Calculated properties

Task: estimate the r²SCAN+U result for SrAg₂MnV₂O₈ in C2/c.
Answer: calculated direct gap Eg^dir 2.21 eV

Task: estimate the r²SCAN result for the (210) surface plane of ScNiP in Pnma (spin polarization neglected).
Answer: surface energy 1.40 J/m2

Task: estimate the r²SCAN result for Pd₈Sn₂Ge in P4/mmm.
Answer: magnetic moment per atom 0.00 Bohr magnetons per atom

Q: What does r²SCAN give for Ti₂BC in Cmcm?
A: The mass density is 4.65 g cm⁻³, the decomposition energy (negative if stable) is 34 meV per atom and the DOS(EF) is 0.36 per eV per atom.